crystal	system	functional	normal stress at 0% elongation [GPa]	normal stress at 3% elongation [GPa]	normal stress at 6% elongation [GPa]	normal stress at 9% elongation [GPa]	normal stress at 12% elongation [GPa]	normal stress at 15% elongation [GPa]
ideal fcc Cu crystal	pulled normal to (221) at 0 K with the lateral lattice held and no shear, in its smallest cell, which allows no slip, tension positive	RPBE	0.0	5.1	9.1	12.3	14.6	16.0